First-principles data

Q: What does r2SCAN+rVV10 give for a C atom (bonded to 3 C, and to O of the surface) of intact adsorbed (1,3-cyclohexadiene)(methylcyclopentadienyl)iridium on Ir(111), with a quarter layer of O in fcc hollows (2×2) (coverage 0.98 per nm²) (remark: partly dissociated, with a bond stretched by over 18%; a bond of the surface opens)?
A: The d_min(C–C) is 1.51 Å, the upper end of the C–C bond-length range is 1.55 Å, the interatomic distance of the C-O bond (adsorbate to substrate) is 1.45 Å and the vertical offset Δz from the highest non-H atom of the pre-adsorption surface is 1.7 Å.